{"formula": "ordered CuIn0.25Ga0.25Al0.5S2", "sg": "Amm2, no. 38", "xc": "r2SCAN", "strong-absorption onset (α = 10 μm⁻¹) [eV]": 2.779, "589 nm reflectivity [%]": 23.54, "RI at 589 nm": 2.868, "imaginary refractive index (589 nm)": 0.208, "RI at 193 nm": 2.365, "imaginary refractive index (193 nm)": 1.529}
{"formula": "NaCdF3 (sodium cadmium fluoride)", "sg": "R3c, no. 161", "case": "[11-20] axis strained uniaxially by +2%", "xc": "HSE06", "strong-absorption onset (α = 10 μm⁻¹) [eV]": 6.920, "589 nm reflectivity [%]": 2.497, "RI at 589 nm": 1.375, "imaginary refractive index (589 nm)": 0.000, "RI at 193 nm": 1.580, "imaginary refractive index (193 nm)": 0.035}